Calculated properties

Crystal & Symmetry & Functional & Result \\
\hline
Ir$_5$Ga$_3$ & Cmmm & r2SCAN & orbital-resolved DOS at E$_F$ for Ir 5d (eV⁻¹ per Ir atom) 0.72; orbital-resolved DOS at E$_F$ for Ga 4s (eV⁻¹ per Ga atom) 0.065; orbital-resolved DOS at E$_F$ for Ga 4p (eV⁻¹ per Ga atom) 0.15 \\
VCuAl$_2$ & P4/mmm & r2SCAN & orbital-resolved DOS at E$_F$ for V 3d (eV⁻¹ per V atom) 0.87; orbital-resolved DOS at E$_F$ for Cu 3d (eV⁻¹ per Cu atom) 0.040; orbital-resolved DOS at E$_F$ for Al 3p (eV⁻¹ per Al atom) 0.12 \\
LaYGe & I4/mmm & r2SCAN & orbital-resolved DOS at E$_F$ for La 5d (eV⁻¹ per La atom) 0.64; orbital-resolved DOS at E$_F$ for La 4f (eV⁻¹ per La atom) 0.062; orbital-resolved DOS at E$_F$ for Y 4d (eV⁻¹ per Y atom) 0.81; orbital-resolved DOS at E$_F$ for Ge 4s (eV⁻¹ per Ge atom) 0.007; orbital-resolved DOS at E$_F$ for Ge 4p (eV⁻¹ per Ge atom) 0.13 \\
LaCoGa & C2/m & r2SCAN & orbital-resolved DOS at E$_F$ for La 5d (eV⁻¹ per La atom) 0.29; orbital-resolved DOS at E$_F$ for La 4f (eV⁻¹ per La atom) 0.079; orbital-resolved DOS at E$_F$ for Co 3d (eV⁻¹ per Co atom) 0.82; orbital-resolved DOS at E$_F$ for Ga 4s (eV⁻¹ per Ga atom) 0.018; orbital-resolved DOS at E$_F$ for Ga 4p (eV⁻¹ per Ga atom) 0.47 \\